r2SCAN with HSE06 band edges run on wurtzite AlN, Zn_Al (remark: further charges may be stable) finished: emission width at 300 K (electron capture at charge 0) = 0.51 eV